crystal & space group & method & mean electron effective mass [m_e] \\
\hline
AgCd$_{2}$CuF$_{8}$ & P$\bar{1}$, no. 2 & r²SCAN & 26.00 \\
Br$_{2}$Cl$_{4}$PuRb$_{2}$ & C2/m, no. 12 & r2SCAN+rVV10 & 21.00 \\
BiCl$_{6}$KTl$_{2}$ & R3, no. 146 & r2SCAN+rVV10 & 1.30 \\
CoO$_{5}$RhSr$_{2}$ & Cmc2$_{1}$, no. 36 & r2SCAN+U & 8.80 \\
NiPd(NH3)4(C2O4)2·4H2O & I222 & r2SCAN+U+rVV10 & 14.00 \\
HfSnSi2O7 & C2 & r²SCAN & 1.20 \\
Mg$_{6}$NPSb$_{2}$ & Fm$\bar{3}$m, no. 225 & r²SCAN & 0.26 \\
K$_{2}$O$_{7}$P$_{2}$Zn & P4$_{2}$/mnm, no. 136 & r²SCAN & 0.51 \\
Na3LaNd2Te6 & C2/m & r2SCAN+rVV10 & 0.47 \\
BMgO$_{4}$Y & Pnma, no. 62 & r²SCAN & 0.59 \\
Rb2Cd2Po2S & C2/m & r2SCAN+rVV10 & 0.17 \\
Cu3(PO4)2 & P-3m1 & r²SCAN & 14.00 \\
Ac$_{3}$K$_{3}$NpS$_{8}$ & R$\bar{3}$m, no. 166 & r2SCAN+rVV10 & 5.60 \\
KOH & Cmc21 & r²SCAN & 0.47 \\
F$_{7}$MoNa$_{3}$ & Cm, no. 8 & r2SCAN+U & 9.50 \\
Br$_{6}$Fr$_{2}$KPu & Fm$\bar{3}$m, no. 225 & r2SCAN+rVV10 & 41.00 \\